La8P3NS3 (R-3m) was studied in r²SCAN, where its unit-cell parameter a equals 8.375 Å, its lattice parameter c equals 20.30 Å, its density ρ equals 5.309 g/cm^3, its average nearest-neighbor distance ⟨d_NN⟩ equals 2.834 Å and its average distance from P to its 6 nearest neighbors equals 2.941 Å.

Within HISS, Rb2PdN2O4Cl2 (Cmce) is found to have a calculated band gap of 4.40 eV.